DFT results

According to DFT-r2SCAN, an O vacancy with added Cl near the interface of Al2O3 on cation-terminated In0.5Ga0.5As(001) (0.1 Å into In0.5Ga0.5As from interface 1 (cation-terminated top (001) face of In0.5Ga0.5As, in contact with Al2O3)) (remark: one site in one model; includes a wider rearrangement of the stack; not checked against measurements) has a ΔE_rxn for passivation at E_F = (E_C + E_V)/2 of In0.5Ga0.5As (molecular Cl2 reservoir, negative = exothermic) of -1.39 eV and a reaction energy for defect + HCl → passivated defect + 1/2 H2 (negative if exothermic), Fermi level at midgap of In0.5Ga0.5As of -0.42 eV.